{"compound": "clean (001) surface of C54-type TiSi2", "system": "full inhibitor layer of 3-hexyne (bound by hexyne → C6H9* + H*), 2.6 molecules per nm² in a 1.57 nm² surface cell", "method": "rev-vdW-DF2//r2SCAN+rVV10", "remark": "r2SCAN+rVV10 missed its lab check on layers' densities and losses; the slab has a lower form", "mean reaction energy, ΔE_rxn, per molecule [eV]": -2.25, "reaction energy of re-inserting the least stable molecule into the layer [eV]": -2.41}
{"compound": "single Re atom on bicrystalline freestanding monolayer h-BN, 21.8° tilt boundary, 5-7 ring structure with B-B bonds", "system": "adsorption site on approach from below", "method": "r2SCAN+rVV10", "net atomic charge of Re from Bader analysis [e]": 0.37, "local magnetic moment on the Re atom from Hirshfeld partitioning [μB]": 0.94, "total magnetic moment [μB]": 1, "distance of closest approach between Re and N atoms [Å]": 1.94, "distance of closest approach between Re and B atoms [Å]": 2.10}
{"compound": "TS for the gas-phase reaction of NH3 with SiCl(OSiH3)3 to give HCl and Si(NH2)(OSiH3)3", "system": "singlet path; second reactant: a molecular model of a chloride; surface modeled: silica", "method": "ωB97X-D3(BJ)", "r_Si–N (forming bond) [Å]": 1.88, "MBO of the forming Si–N bond": 0.83}
{"compound": "GaSb", "space_group": "F-43m", "system": "30° partial dislocation of Shockley type, Burgers vector 1/6⟨112⟩, line along ⟨110⟩, glide plane (111), core structure: Ga core: glide set, with its core atoms paired along the line; Sb core: glide set, unreconstructed, dipole array with cores 21 Å apart", "method": "DFT (r2SCAN)", "remark": "not checked against measurements; the cell has little or no gap, so it may not be converged", "θ_min at the Sb core [deg]": 86, "θ_max at the Sb core [deg]": 128}
{"compound": "process e⁻ + Ru(O2CH) → Ru⁻ + O2CH (DEA, gas phase)", "method": "PBE0-D3(BJ)//ωB97X-D3(BJ)", "remark": "not checked against measurements; an atom's spin-orbit lowering may be too small", "thermochemical onset at 0 K [eV]": 2.78}
{"compound": "unsupported (110) nanosheet comprising 16 cationic layers of orthorhombic Pca21-HfO2", "system": "polar axis: c, adsorbates: none", "method": "r2SCAN+rVV10", "remark": "not checked against measurements", "avg. bond length (cation layer no. 7 from the surface, top/bottom avg.) [Å]": 2.130, "avg. bond length (cation layer no. 8 from the surface, top/bottom avg.) [Å]": 2.130}
{"compound": "low-density a-SiO2", "system": "one Cl2 molecule, saddle-point configuration at one amorphous cell's Si9O9 ring bottleneck, nearest atom 2.82 Å from the center in the gas-free matrix, minimum penetrant–matrix distance Cl–O 2.96 Å", "method": "r2SCAN+rVV10", "remark": "the glass is a bond-switching model", "net charge of the molecule from Bader analysis [e]": 0.02, "guest molecule bond length [Å]": 1.980, "Δr_max of the host atoms [Å]": 0.26, "ΔE_strain of the amorphous host [eV]": 0.12}
{"compound": "amorphous Ga-Zn mixed oxide with a molar Ga-to-Zn ratio of 1:1", "system": "O atom (bonded to 3 Ga; 3.23 Å from the defect) at an O vacancy (charge 0; the missing O was bonded to 2 Ga and 1 Zn; nearest metals Ga at 1.4 Å, Zn at 1.8 Å, Ga at 2.1 Å, Ga at 3.3 Å and Zn at 3.3 Å)", "method": "HSE06 on r2SCAN geometries", "remark": "such values missed their lab check; a learned potential made the glass", "¹⁷O C_Q [MHz]": 5.76}
{"compound": "P–Se pair (neutral atoms, isolated)", "system": "lowest-energy electronic solution found", "method": "scalar-relativistic r2SCAN", "HOMO level at 0.5 Å separation [eV]": -2.86, "HOMO level at 0.6 Å separation [eV]": -2.93, "HOMO level at 0.7 Å separation [eV]": -2.54, "HOMO level at 0.8 Å separation [eV]": -2.45, "HOMO level at 0.9 Å separation [eV]": -2.45, "HOMO level at 1 Å separation [eV]": -2.48}
{"compound": "reaction C2F5CH2OH(g) → CF3CF2CHOH(g) + H(g)", "system": "parent molecule: 2,2,3,3,3-pentafluoro-1-propanol", "method": "ωB97M-V//ωB97X-D3(BJ)", "remark": "not checked against measurements", "BDE(0 K) [eV]": 3.99}
{"compound": "OH-terminated a-WO3 (4.1 OH/nm²) as a model for tungsten native oxide", "system": "bis(ethylcyclopentadienyl)ruthenium adsorbed on a full inhibitor layer of bis(dimethylamino)dimethylsilane (bound by SiMe2(NMe2)2 + 2 H* → SiC4H13N* + C2H7N; 2.0 per nm²), lateral cell area: 1.46 nm²", "method": "r2SCAN+rVV10", "remark": "one patch of a glass that a learned potential made", "nearest-neighbour distance from the molecule's C to inhibitor H [Å]": 2.62, "h(Ru) of the precursor above the uppermost heavy atom of the unperturbed layer [Å]": 2.0, "adsorbate net charge from Bader analysis [e]": 0.02}
{"compound": "bare Ru(0001)", "system": "reaction CoCp(CO)2 → Co(C5H5)(CO)* + CO* (CoCp(CO)2 = dicarbonyl(cyclopentadienyl)cobalt) at a full inhibitor layer of aniline (bound by aniline → C6H6N* + ½ H2; 1.9 per nm²), less one molecule per cell,, 1.57 nm² cell, gas at 10 Pa", "method": "transition-state theory on r2SCAN+rVV10", "remark": "not checked against measurements; the product can fall back, so it assumes a further step that takes 1 s; with estimated vibrations", "log10 of net reaction events per site per second at 150 °C, disregarding competing reactions": 3.6, "log10 of net reaction events per site per second at 250 °C, disregarding competing reactions": 3.0, "log10 of net reaction events per site per second at 350 °C, disregarding competing reactions": 2.5}
{"compound": "4H-SiC", "space_group": "P63mc", "system": "P on Si's site next to interstitial O, 4H polytype, charge 0, spin 1/2, on the hexagonal site of Si, about Cs symmetry", "method": "DD-PBE0 on HSE06 geometries", "remark": "this charge is never the stable one", "total spin-up minus spin-down population of the C atoms [electrons]": 0.34, "total spin-up minus spin-down population of the O atoms [electrons]": 0.02, "total spin-up minus spin-down population of the P atoms [electrons]": 0.29, "total spin-up minus spin-down population of the Si atoms [electrons]": 0.35}
{"compound": "bare (10-10) surface of AlN", "system": "etch step CH2F2(g) → CH2 (on 1 N) + 2 F (each on 1 Al) (CH2F2 breaking its C-F bond), periodic slab with a lateral area of 0.93 nm²", "method": "r2SCAN+rVV10", "change in the slab's outward dipole per simulation cell from the unreacted surface to the products before desorption [e Å]": -0.33}
{"compound": "α-Al2O3", "space_group": "R-3c", "system": "Br on O's site, charge +1", "method": "DFT (PBEsol)", "smallest eigenvalue of the on-site force-constant matrix of Br [eV/Å²]": 10.3, "on-site force constant of Br along the intermediate principal axis [eV/Å²]": 24.6, "on-site force constant of Br along the stiffest direction [eV/Å²]": 34.1}
{"compound": "C", "space_group": "Fd-3m", "system": "Sb_C center, neutral charge state with 1 unpaired electron", "method": "DFT (PBEsol)", "remark": "rough, as its electronic state depends on the k-points; the force constants are rough; sensitive to a small gap between the defect's levels", "k_stretch(Sb–C) for the 4 nearest C atoms [eV/Å²]": 33.0}
{"compound": "gas-phase electron-impact dissociative ionization CI2 + e⁻ → I⁺ + CI + 2e⁻", "method": "ωB97M-V//ωB97X-D3(BJ)", "thermochemical onset at 0 K [eV]": 12.32}
{"compound": "the reaction Co(iPr-dad)2(g) + 2 SiH2Cl2(g) → CoSi2(s) + 2 CH3CH(CH3)NCCHNC(CH3)CH3(g) + 2 H2(g) + 4 HCl(g)", "system": "iPr-dad: 1,4-diisopropyl-1,4-diazabutadiene", "method": "optB88-vdW//rev-vdW-DF2", "remark": "this method missed its lab check, putting depositions too far uphill", "ΔE_rxn (electronic) [eV]": 5.63, "ΔG_rxn (200 °C, each gas at 1 bar) [eV]": 1.51, "ΔG_rxn (300 °C, each gas at 1 bar) [eV]": 0.77, "ΔG_rxn (400 °C, each gas at 1 bar) [eV]": 0.03}
{"compound": "a 5-atom W cluster on monolayer WS2", "system": "lowest form found, unreacted with the surface", "method": "rev-vdW-DF2", "remark": "the same calculation in r2SCAN+rVV10 missed its lab check; rests on an intact structure that is metastable against reacting with the surface", "average adatom–adatom binding energy per atom of the cluster, isolated-adatom reference (positive = attractive) [eV]": 3.65, "adatom detachment energy (one atom, final state an isolated adatom) [eV]": 4.37, "energy per atom relative to the bulk metal [eV]": 3.45, "binding energy per atom relative to free atoms (positive = bound) [eV]": 5.28}
{"compound": "amorphous In-Ga-Zn oxide (In:Ga:Zn = 3:1:1)", "system": "Zn atom (bonded to 4 O at 1.96 to 2.04 Å), defect-free, quenched sample 4", "method": "DFT (r2SCAN)", "remark": "such values missed their lab check; a learned potential made the glass", "electric quadrupole interaction constant C_Q(⁶⁷Zn) [MHz]": 20.6, "asymmetry ηQ of the quadrupole coupling tensor": 0.44}
{"compound": "the reaction C2H4* → 2 CH2* on Al/Rh-terminated RhAl(110)", "method": "optB88-vdW//rev-vdW-DF2", "remark": "the same calculation in rev-vdW-DF2 missed its lab check", "transition-state energy relative to the adsorbed reactant [eV]": 1.97, "transition-state energy referenced to the vapor-phase reactant [eV]": 0.94}
{"compound": "Co–W pair (neutral atoms, isolated)", "system": "lowest electronic state found, relative to the separated-atom limit", "method": "scalar-relativistic ωB97M-V", "remark": "not checked against measurements; lacks spin-orbit coupling, which matters here", "pair interaction energy at an interatomic distance of 1.6 Å [eV]": 3.618, "pair interaction energy at an interatomic distance of 1.8 Å [eV]": 0.649, "pair interaction energy at an interatomic distance of 2 Å [eV]": -0.485}
{"compound": "Si", "space_group": "Fd-3m", "system": "primary Si recoil, E_PKA = 11.9 eV, single run, coordination 4 Si, 144-atom box, 0 K, recoil angle ≈3° to [311] and 32° to a PKA-to-neighbor bond vector, impact parameter b = 1.2 Å for Si 2.0 Å ahead", "method": "r2SCAN molecular dynamics", "PKA displacement at t = 38.67 fs [Å]": 1.88, "PKA displacement at t = 55.06 fs [Å]": 2.24}
{"compound": "a-InGaZnO4 (low density, 5.53 g/cc)", "system": "In atom (bonded to 5 O at 2.09 to 2.20 Å), sample 7, generated by quenching, no defect introduced", "method": "DFT (r2SCAN)", "remark": "such values missed their lab check, which had only other elements; a learned potential made the glass", "nuclear quadrupole interaction constant C_Q(¹¹⁵In) [MHz]": 294, "asymmetry ηQ of the quadrupole coupling tensor": 0.20}
{"compound": "transition state for N penetration into the Mo(111) surface", "system": "N coverage 1.9 atoms/nm², between the most stable surface site and the most stable subsurface site up to 2.15 Å deep", "method": "rev-vdW-DF2", "largest atomic displacement in the host lattice [Å]": 0.45, "lattice distortion energy of the host [eV]": 1.52}
{"compound": "the reaction SiHF3* → SiF3* + H* on Co/Si-terminated CoSi(100)", "method": "rev-vdW-DF2", "remark": "this method missed its lab check", "transition-state energy relative to the adsorbed reactant [eV]": 0.18, "transition-state energy referenced to the vapor-phase reactant [eV]": -0.99}
{"compound": "gas-phase reaction cyclo[C(CH3)CH2CH2CH2CH2CH] → cyclo[C(CH3)CHCH2CH2CH2CH] + H", "method": "RPBE//PBE0-D3(BJ)", "remark": "not checked against measurements", "enthalpy of reaction at 298 K [kJ mol⁻¹]": 322.6}
{"compound": "gaseous IrF⁺", "system": "quartet, cation of: iridium monofluoride", "method": "ωB97X-D3(BJ)", "net Hirshfeld charge on the Ir atom [e]": 1.07, "net Hirshfeld charge on the F atom [e]": -0.07, "Hirshfeld spin density on Ir": 2.72, "Hirshfeld spin density on F": 0.28}
{"compound": "missing oxygen atom in amorphous In-Ga-Zn oxide with In, Ga and Zn in the atomic ratio 1:2:1", "method": "hybrid DFT (HSE06)", "remark": "a learned potential made the glass; not checked against measurements", "standard deviation over samples of the long-range migration barrier from the deepest site, charge +2 [eV]": 0.22}
{"compound": "YPt2Si2", "space_group": "I4/mmm", "system": "r2SCAN structure", "method": "PBEsol + Boltzmann transport with a constant mean free path", "remark": "the same calculation in r2SCAN missed its lab check", "normal Hall coefficient at 295 K (low field along a, negative for n-type conduction) [×10⁻¹⁰ m³/C]": 1.54, "low-field ordinary Hall coeff. (295 K, B ∥ c, n-type negative) [×10⁻¹⁰ m³/C]": 0.047, "ordinary ⟨RH⟩ (295 K, B → 0, orientation average) [×10⁻¹⁰ m³/C]": 1.04}
{"compound": "ion-pair production in the gas phase (e + FeF(CO)2 → Fe(CO)2⁺ + F⁻ + e)", "method": "PBE0-D3(BJ)//ωB97X-D3(BJ)", "remark": "not checked against measurements; a ground state's spin is unsure", "thermochemical onset at 0 K [eV]": 8.20}
{"compound": "Be–I pair (neutral atoms, isolated)", "system": "vs. Ecm, classical scattering on the repulsive part of V(r), lowest state found", "method": "scalar-relativistic CCSD(T)", "remark": "not checked against measurements; the basis may hold a barely bound electron too tightly", "σm at 3000 eV [Å²]": 0.256}